Calculated properties

G0W0@ωB97X-D3(BJ)//ωB97X-D3(BJ) predicts that gaseous CI4 (name: tetraiodomethane) (remark: not checked against measurements) has a binding energy of occupied level 6 counted down from the HOMO, degenerate levels counted once of 21.7 eV and a binding energy of occupied level 7 counted down from the HOMO, degenerate levels counted once of 25.0 eV.